{"formula": "ScAl2N3", "sg": "I-4m2", "xc": "PBEsol", "ne − no": 0.033}
{"formula": "Cs₃RbF₄", "sg": "Pm-3m", "xc": "PBEsol", "ne − no": 0.000}
{"formula": "NaCl-type BaS", "xc": "PBEsol", "ne − no": 0.000}
{"formula": "KNa3I4", "sg": "Pm-3m", "xc": "PBEsol", "ne − no": 0.000}